{"formula": "MgCdSSe (11-20)", "sg": "P3m1", "case": "10.4 Å thick film", "xc": "PET-MAD-S 1.6+D3(BJ) (machine-learned potential)", "γ_surf [J/m^2]": 0.58}
{"formula": "Mn2RuSn (110)", "sg": "F-43m", "case": "6.4 Å thick film", "xc": "r²SCAN", "remark": "doubtful: it includes the strain energy of another functional's geometry", "γ_surf [J/m^2]": 1.18}
{"formula": "Pt2Pd4B", "sg": "Fddd", "case": "point defect Fe(Pd), substituted fraction x = 1/16", "xc": "PET-OMat-S (machine-learned potential)", "substitution energy E_sub [eV]": 0.19}
{"formula": "NbMoCuAl3", "sg": "P63mc", "xc": "r²SCAN", "ρ_calc [g/cc]": 6.369, "mean NN distance [Å]": 2.583, "unit-cell edge length a [Å]": 5.075, "lattice parameter c [Å]": 7.793, "average distance between Nb and its 16 nearest neighbours [Å]": 2.946, "average distance between Mo and its 16 nearest neighbours [Å]": 2.947}
{"formula": "ZrNbRu2 (110)", "sg": "Fm-3m", "case": "9.0 Å thick film", "xc": "TASK", "remark": "doubtful", "density of states within about 0.2 eV of the Fermi energy [states/eV per atom]": 0.473}
{"formula": "Ta5W4Al (110)", "sg": "P4/mmm", "case": "9.2 Å thick film", "xc": "GAM", "remark": "doubtful: it includes the strain energy of another functional's geometry", "γ_surf [J/m^2]": 3.38}
{"formula": "Zr5AlSn3", "sg": "P63/mcm", "case": "point defect Pb(Al), substituted fraction x = 1/4", "xc": "SG4", "density of states within about 0.4 eV of the Fermi energy [states/eV per atom]": 0.639}
{"formula": "InTaOBr4", "sg": "P1", "case": "neutral Br vacancy (site 1 of 2), 28-atom cell, from the pure elements", "xc": "r2SCAN+rVV10", "ΔEf [eV]": 2.86}
{"formula": "Ca4Mg (110)", "sg": "I4/m", "case": "6.8 Å thick film", "xc": "rev-vdW-DF2", "remark": "doubtful: it includes the strain energy of another functional's geometry", "γ_surf [J/m^2]": 0.56}
{"formula": "rhombohedral sodium azide", "case": "point defect P(N) (4-fold site), substituted fraction x = 1/39", "xc": "HSE06", "remark": "doubtful: it includes the strain energy of another functional's geometry", "substitution energy E_sub [eV]": 1.05}
{"formula": "Ca2Ir4ZnGa3", "sg": "P-4m2", "case": "point defect V(Ir)⁰ (site 2 of 3), calculated in a cell of 40 atoms", "xc": "r²SCAN", "density of states within about 0.4 eV of the Fermi energy [states/eV per atom]": 0.375}
{"formula": "Pb4S2SeTe", "sg": "R-3m", "case": "neutral S-on-Se antisite, 32-atom cell", "xc": "r²SCAN", "mean radial displacement of the defect's first coordination shell (positive outward) [Å]": -0.050, "largest host-atom relaxation distance [Å]": 0.051}
{"formula": "BaSr3PBr5", "sg": "Imm2", "xc": "OFR2", "remark": "doubtful: it includes the strain energy of another functional's geometry", "formation energy per atom [eV per atom]": -2.16}
{"formula": "Sc3Rh2Al (110)", "sg": "P4/mmm", "case": "4.6 Å thick film", "xc": "HSE06", "remark": "doubtful", "density of states within about 0.2 eV of the Fermi energy [states/eV per atom]": 0.516}
{"formula": "CaCdPH (11-20)", "sg": "P63mc", "case": "4.2 Å thick film", "xc": "HSE06", "computed E_gap [eV]": 2.78}
{"formula": "Mg2Sc3Ag", "sg": "P4/mmm", "xc": "PBEsol", "stiffness matrix element C33 [GPa]": 68.18, "stiffness matrix element C44 [GPa]": 49.85, "Voigt-Reuss-Hill Poisson ratio ν_VRH": 0.280, "vL (polycrystal) [km s⁻¹]": 5.180, "S-wave velocity of the polycrystalline material [km s⁻¹]": 2.862, "elastic Debye temperature θD [K]": 342.0}
{"formula": "Ba2ZnGa3Al4", "sg": "P-4m2", "case": "point defect Al(Ga)⁰ (4-fold site), calculated in a cell of 30 atoms", "xc": "r2SCAN+SOC", "density of states within about 0.4 eV of the Fermi energy [states/eV per atom]": 0.269}
{"formula": "Au5Cu2InSn8", "sg": "P-1", "case": "Zn substituting for Cu, 1 in 4", "xc": "r²SCAN", "unit-cell edge length a [Å]": 4.377, "unit-cell parameter b [Å]": 7.678, "lattice parameter c [Å]": 11.69, "⟨d⟩ from the doped site to its 8 NNs [Å]": 2.812, "per-atom volume change ΔV/V0 [%]": 1.037}
{"formula": "HfTi3Br10I2", "sg": "Cm", "xc": "SevenNet-0 (machine-learned potential)", "remark": "doubtful: it includes the strain energy of another functional's geometry", "energy of mixing ΔE_mix (reference states: Ti2Br5I and Hf2Br5I, both in space group Amm2) [meV/atom]": -18.94}
{"formula": "Fe6SnSi", "sg": "P4/mmm", "xc": "PBEsol+DMFT", "maximum dynamically screened moment of a d shell in the paramagnetic state [μ_B]": 2.386, "instantaneous d-shell moment (maximum over sites) [μ_B]": 2.626}
{"formula": "VMoMnFeAl", "sg": "R3m", "case": "point defect Ga(Al), substituted fraction x = 1/7", "xc": "optB88-vdW", "remark": "doubtful: it includes the strain energy of another functional's geometry", "substitution energy E_sub [eV]": 0.46}
{"formula": "RbSbS2", "sg": "P-1", "xc": "PBEsol+D3(BJ)", "computed max. energy gap near EF [eV]": 1.891, "computed electronic gap between occupied and empty levels [eV]": 1.891}
{"formula": "TiNb3C2N2", "sg": "I4/mmm", "case": "Mo substituting for Nb (next to 2 C and 4 N), 1 in 12", "xc": "r2SCAN+SOC", "remark": "doubtful: it includes the strain energy of another functional's geometry", "substitution energy E_sub [eV]": 1.82}
{"formula": "BiTeSe4", "sg": "P2/m", "case": "ultrathin sheet, thickness of 2 layers", "xc": "mTASK", "work function [eV]": 5.72}
{"formula": "Ca2Mg3Y", "sg": "P4/mmm", "case": "point defect Cd(Mg) (14-fold site), substituted fraction x = 1/12", "xc": "r²SCAN", "substitution energy E_sub [eV]": -0.60}
{"formula": "Hf5Al11", "sg": "P4mm", "case": "Ni substituting for Al (site 2 of 7), 1 in 22", "xc": "PBEsol", "density of states within about 0.4 eV of the Fermi energy [states/eV per atom]": 0.394}
{"formula": "Cs3VO2S2", "sg": "Imm2", "xc": "r²SCAN", "remark": "doubtful: it relaxed to a cell whose proportions differ from the given one's by over 8%; without LO-TO splitting", "highest-frequency Γ mode without LO–TO splitting [1/cm]": 883}
{"formula": "GaAl3PAs3", "sg": "P3m1", "xc": "SCAN0", "computed max. energy gap near EF [eV]": 2.924, "computed electronic gap between occupied and empty levels [eV]": 2.924}
{"formula": "TaSn2Se6", "sg": "C2/m", "case": "ultrathin sheet, thickness of 2 layers", "xc": "r2SCAN+D3(BJ)", "density of states within about 0.2 eV of the Fermi energy [states/eV per atom]": 0.186}
{"formula": "CdBiS2Cl (110)", "sg": "C2/m", "case": "11.3 Å thick film", "xc": "LDA", "electron affinity [eV]": 4.28}
{"formula": "Fe3Al5 (110)", "sg": "P4/mmm", "case": "10.4 Å thick film", "xc": "LDA", "magnetic moment per atom [μ_B/atom]": 0.28}
{"formula": "CeCuOTe (100)", "sg": "P4/nmm", "case": "6.0 Å thick film", "xc": "PBEsol+SOC", "work function [eV]": 2.72}